ZnO, aluminum–magnesium complex (Al(Zn)–Mg(Zn)), charge state +1, Cs symmetry / HSE06 at r2SCAN's lattice / mean Al–O distance (defect Al to 4 O neighbours): 1.790 Å / mean Mg–O distance (defect Mg to 4 O neighbours): 1.966 Å